Calculated properties

Formula & Case & Functional & Remark & Result \\
\hline
thermal ALD of TiAl on Al-terminated γ-TiAl(110) from TiF4, then Al(N(CH3)2)3, then H2 & doses: 10 Pa for 2 s then 100 Pa for 10 s then 100 Pa for 10 s, with 5 s purges & a mean-field microkinetic model on RPBE//rev-vdW-DF2 (worse than guessing on published processes) & this model missed its lab check; saturation is unsure, as dense layers rebuild the surface; etching, with solid C favoured; that may be false, as this functional puts deposition too far uphill; the amount may depend on the film's assumed reach; etching may be this functional's error & net Al growth per cycle (400 °C) -7.5 atoms/nm²; net Ti growth per cycle (400 °C) -7.5 atoms/nm² \\
thermal atomic layer deposition of CoAl from CoH(PF₃)₄ followed by Al(C₂H₅)₃ on the mixed Al/Co-terminated CoAl(110) surface & doses: 10 Pa for 2 s then 100 Pa for 10 s, with 5 s purges & a mean-field microkinetic model on rev-vdW-DF2 (worse than guessing on published processes) & this model missed its lab check; growth from the precursor alone may be false; no growth of CoAl, with solid C favoured; that may be false, as this functional puts deposition too far uphill & net Al growth per cycle (100 °C) 0.00 atoms/nm²; net Co growth per cycle (100 °C) 0.00 atoms/nm² \\
thermal ALD of RhAl on Al/Rh-terminated RhAl(110) from Rh(acac)(CO)2, then AlH(CH3)2 & doses: 10 Pa for 2 s then 100 Pa for 10 s, with 5 s purges, acac: acetylacetonate & a mean-field microkinetic model on rev-vdW-DF2 (worse than guessing on published processes) & this model missed its lab check; the model has no sink for the precursor's carbon, so any that stays limits growth; saturation is unsure, as dense layers rebuild the surface; no growth of RhAl, with solid C favoured; that may be false, as this functional puts deposition too far uphill & net Al growth per cycle (100 °C) 0.00 atoms/nm²; net Rh growth per cycle (100 °C) 0.00 atoms/nm² \\
thermal ABC-type ALD of Al₃Ti (A = TiF₄, B = Al(CH₃)₂Cl, C = H₂) on Al-terminated Al₃Ti(110) & doses: 10 Pa for 2 s then 100 Pa for 10 s then 100 Pa for 10 s, with 5 s purges & a mean-field microkinetic model on rev-vdW-DF2 (worse than guessing on published processes) & this model missed its lab check; saturation is unsure, as dense layers rebuild the surface; no growth of Al3Ti, with solid TiC favoured; that may be false, as this functional puts deposition too far uphill; a gap in growth may be false, as a full layer can jam in the model & net Al growth per cycle (200 °C) -0.023 atoms/nm²; net Ti growth per cycle (200 °C) -0.0072 atoms/nm² \\
thermal ALD of Al3Ta on Al-terminated Al3Ta(110) from Ta(N(CH3)2)5, then Al(CH3CH(CH2)CH3)3 & doses: 10 Pa for 2 s then 100 Pa for 10 s, with 5 s purges & a mean-field microkinetic model on optB88-vdW//rev-vdW-DF2 (worse than guessing on published processes) & this model missed its lab check; the model has no sink for the precursor's carbon, so any that stays limits growth; saturation is unsure, as dense layers rebuild the surface; the cycles deposit an excess of the co-reactant's metal, off the film's composition; the co-reactant alone keeps depositing its own metal & net Al growth per cycle (300 °C) 1.1e+06 atoms/nm²; net Ta growth per cycle (300 °C) 0.20 atoms/nm²; net Al growth per cycle (400 °C) 7.1e+06 atoms/nm²; net Ta growth per cycle (400 °C) 0.19 atoms/nm² \\
thermal ALD of RuAl on Al-terminated RuAl(100) from [RuCl2(CO)3]2, then Al(C2H5)3 & doses: 10 Pa for 2 s then 100 Pa for 10 s, with 5 s purges & a mean-field microkinetic model on r²SCAN+rVV10//rev-vdW-DF2 (worse than guessing on published processes) & this model missed its lab check; growth from the precursor alone may be false; the model has no sink for the precursor's carbon, so any that stays limits growth; no growth of RuAl, with solid C favoured; that may be false, as this functional puts deposition too far uphill & net Al growth per cycle (100 °C) 0.00 atoms/nm²; net Ru growth per cycle (100 °C) 0.00 atoms/nm² \\
thermal ALD of NiAl on Al/Ni-terminated NiAl(110) from Ni(iPr-dad)2, then AlH(CH3)2 & doses: 10 Pa for 2 s then 100 Pa for 10 s, with 5 s purges, iPr-dad: 1,4-diisopropyl-1,4-diazabutadiene & a mean-field microkinetic model on rev-vdW-DF2 (worse than guessing on published processes) & this model missed its lab check; the model has no sink for the precursor's carbon, so any that stays limits growth; saturation is unsure, as dense layers rebuild the surface; no growth of NiAl, with solid C favoured; that may be false, as this functional puts deposition too far uphill; not yet steady & net Al growth per cycle (200 °C) 0.00 atoms/nm²; net Ni growth per cycle (200 °C) 0.00 atoms/nm² \\
thermal ALD of CuAl2 on Al-terminated θ-CuAl2(001) from Cu(hfac)2, then Al(CH3)2Cl, then H2 & doses: 10 Pa for 2 s then 100 Pa for 10 s then 100 Pa for 10 s, with 5 s purges, hfac: hexafluoroacetylacetonate & a mean-field microkinetic model on RPBE//rev-vdW-DF2 (worse than guessing on published processes) & this model missed its lab check; the precursor already loosens a ligand as it lands; the model has no sink for the precursor's carbon, so any that stays limits growth; saturation is unsure, as dense layers rebuild the surface; no growth of CuAl2, with solid C favoured; that may be false, as this functional puts deposition too far uphill & net Al growth per cycle (200 °C) 0.00 atoms/nm²; net Cu growth per cycle (200 °C) 0.00 atoms/nm² \\
thermal ALD of IrAl on Al/Ir-terminated IrAl(110) from IrCp(CO)2, then AlI3, then H2 & doses: 10 Pa for 2 s then 100 Pa for 10 s then 100 Pa for 10 s, with 5 s purges & a mean-field microkinetic model on rev-vdW-DF2 (worse than guessing on published processes) & this model missed its lab check; the model has no sink for the precursor's carbon, so any that stays limits growth; by-products leave only because the model's crowding weakens their binding; self-limited growth, with solid C favoured & net Al growth per cycle (400 °C) 2.9 atoms/nm²; net Ir growth per cycle (400 °C) 2.9 atoms/nm² \\